Calculated properties

| crystal | symmetry | case | theory | remark | result |
|---|---|---|---|---|---|
| NiPt2 | P-3m1, trigonal | - | DFT (r2SCAN) | - | Vzz(Pt) 7.09 ×10²¹ V/m²; Pt-site field-gradient asymmetry parameter 0.00 |
| CsEuI3 | P4/mbm, tetragonal | - | r2SCAN+U | - | paramagnetic Curie temperature θp -11 K |
| CaMnN2 | Pnma, orthorhombic | - | r2SCAN+SOC | - | MAE per unit volume 0.16 MJ/m³; magnetic anisotropy energy (MAE) 0.050 meV per magnetic atom |
| HfIrAl | Pnma, orthorhombic | - | DFT (r2SCAN) | - | modulus of the iridium nuclear quadrupole coupling e²Qq/h 569 MHz; position of the highest-frequency peak in the iridium NQR spectrum 328 MHz |
| ZrTaV4 | F-43m, cubic | - | DFT (r2SCAN) | - | shear modulus G 21.0 GPa; Young's modulus (Y) 60.5 GPa; universal elastic anisotropy index 0.23 |
| PtSeCl | P42/mmc, tetragonal | - | DFT (r2SCAN) | - | T_lum (film thickness 10 nm) 55 % |
| SrLaAuSeS2 | Cmcm, orthorhombic | - | r2SCAN+rVV10 | - | Vzz(Au) 13.5 ×10²¹ V/m²; Au-site field-gradient asymmetry parameter 0.87; modulus of the gold nuclear quadrupole coupling e²Qq/h 178 MHz; position of the highest-frequency peak in the gold NQR spectrum 99.6 MHz |
| Sr5O(PO4)3 | P63/m | at 300 K | DFT (r2SCAN) | - | median mean free path Λ of thermal energy carriers 18 nm; median phonon lifetime (heat-carrying modes) 5.5 ps |
| Ti4MnRu3 | P4/mmm, tetragonal | - | r2SCAN+SOC | - | MAE per unit volume -0.20 MJ/m³; magnetic anisotropy energy (MAE) -0.15 meV per magnetic atom |
| InAlSe3 | Cmc21, orthorhombic | - | r2SCAN+rVV10 | - | root-mean-square displacement of indium atoms along a at 298 K 0.105 angstrom; In rms displacement from equilibrium along b, ⟨u_b²⟩^(1/2), at 298 K 0.137 angstrom; square root of the c-axis mean-square displacement (MSD) of In at 298 K 0.111 angstrom; root-mean-square displacement of aluminum atoms along a at 298 K 0.101 angstrom; Al rms displacement from equilibrium along b, ⟨u_b²⟩^(1/2), at 298 K 0.130 angstrom; square root of the c-axis mean-square displacement (MSD) of Al at 298 K 0.102 angstrom |
| AgP15 | P-1, triclinic | - | HSE06+SOC | - | intrinsic Seebeck coefficient at 900 K 63 μV/K |
| Zr3O3N2 | Cm, monoclinic | O_N, Wyckoff site 2a, (x, y, z) = (0.56, 0, 0.36), atomic chemical potentials minimizing the defect formation energy | r2SCAN with HSE06 band edges | further charges may be stable | defect formation enthalpy with the Fermi energy at midgap -0.50 eV |
| Ca5MnPb3 | P63/mcm, hexagonal | - | r2SCAN+SOC | - | MAE per unit volume 1.26 MJ/m³; magnetic anisotropy energy (MAE) 2.1 meV per magnetic atom |
| Cs4PaO5 | I4, tetragonal | - | hybrid DFT (HSE06) | - | computed band gap 0.6 eV |
| TiIrPdAl | I-4m2, tetragonal | - | DFT (r2SCAN) | - | modulus of the iridium nuclear quadrupole coupling e²Qq/h 215 MHz; position of the highest-frequency peak in the iridium NQR spectrum 108 MHz; Vzz(Pd) -0.98 ×10²¹ V/m²; modulus of the palladium nuclear quadrupole coupling e²Qq/h 15.6 MHz; position of the highest-frequency peak in the palladium NQR spectrum 4.67 MHz |
| NbFeCoAl | F-43m, cubic | - | r2SCAN+SOC | - | Fe orbital magnetic moment (spin quantization axis along c) 0.028 μB; local orbital moment on Fe for spin quantisation along the a axis 0.028 μB |
| Ni3IrGa | P21/c | 193Ir Mössbauer spectrum | DFT (r2SCAN) | - | Mössbauer quadrupole splitting of iridium 1.17 mm/s; Vzz(Ir) 7.03 ×10²¹ V/m²; Ir-site field-gradient asymmetry parameter 0.71 |
| Zr2Ru4Ga3 | C2/m, monoclinic | - | DFT (r2SCAN) | - | stiffness coefficient c46 4.8 GPa |
| X1-lutetium oxyorthosilicate | - | Va_Si[0], μ_Si at the Si-rich limit | DFT (r2SCAN) | - | unrelaxed defect formation energy 15.46 eV; ΔM_tot 2 μB |
| lanthanum dioxycarbonate | C2/c, monoclinic | temp. 300 K | DFT (r2SCAN) | - | phonon frequency below which 90% of the heat is carried 122 1/cm |
| SmCu3Fe4O12 | Im-3, cubic | temp. 300 K | r2SCAN+U | - | upper cut-off frequency enclosing 50% of the integrated spectral thermal conductivity κ(ω) for 100 nm grains 97 1/cm; upper cut-off frequency enclosing 90% of the integrated spectral thermal conductivity κ(ω) for 100 nm grains 281 1/cm |
| W2Fe3Pt4 | C2/m, monoclinic | - | DFT (r2SCAN) | - | W-site field-gradient asymmetry parameter 0.03 |
| Y4AuAl3 | P4/mmm, tetragonal | 197Au Mössbauer spectroscopy | DFT (r2SCAN) | - | Mössbauer quadrupole splitting of gold -0.38 mm/s; Vzz(Au) -3.56 ×10²¹ V/m²; Au-site field-gradient asymmetry parameter 0.00 |
| Ba2Pd2In | C2/c, monoclinic | - | DFT (r2SCAN) | - | energy width ΔE of the hyperbolic window 0.00 eV |
| Rh2Sn | Pnma, orthorhombic | - | DFT (r2SCAN) | - | quadratic spin-wave dispersion coefficient 590 meV Å²; exchange stiffness constant 1.6 pJ/m |
| CsNaBiF6 | P-31c, trigonal | - | DFT (r2SCAN) | - | first-neighbor distance r(Bi–F) 2.14 angstrom; first-neighbor distance r(Na–F) 2.31 angstrom; first-neighbor distance r(Cs–F) 3.03 angstrom |
| Na4OsH6 | R-3c, rhombohedral | - | DFT (r2SCAN) | - | square root of the c-axis mean-square displacement (MSD) of Na at 298 K 0.159 angstrom; rms displacement of Na perpendicular to c at 298 K 0.151 angstrom; square root of the c-axis mean-square displacement (MSD) of Os at 298 K 0.100 angstrom; rms displacement of Os perpendicular to c at 298 K 0.096 angstrom; square root of the c-axis mean-square displacement (MSD) of H at 298 K 0.177 angstrom; rms displacement of H perpendicular to c at 298 K 0.177 angstrom |
| VMoNiIr | Pmmm, orthorhombic | 193Ir Mössbauer spectroscopy | DFT (r2SCAN) | - | Mössbauer quadrupole splitting of iridium 1.18 mm/s; Vzz(Ir) 6.61 ×10²¹ V/m²; Ir-site field-gradient asymmetry parameter 1 |
| Y2Pt3AuGa4 | P-4m2, tetragonal | - | DFT (r2SCAN) | - | Vzz(Au) 6.49 ×10²¹ V/m²; Au-site field-gradient asymmetry parameter 0.00; modulus of the gold nuclear quadrupole coupling e²Qq/h 85.8 MHz; position of the highest-frequency peak in the gold NQR spectrum 42.9 MHz |
| Bi(0001)/K-terminated KMgF3(001) interface | - | - | r2SCAN+rVV10 | - | metal–substrate distance 3.43 angstrom |
| Mn4Pd5Pt4 | I4/m, tetragonal | - | DFT (r2SCAN) | - | Vzz(Pt) 4.53 ×10²¹ V/m²; Pt-site field-gradient asymmetry parameter 0.61 |
| V6CrPt | Amm2, orthorhombic | - | r2SCAN+SOC | - | MAE per unit volume 0.19 MJ/m³; magnetic anisotropy energy (MAE) 0.042 meV per magnetic atom |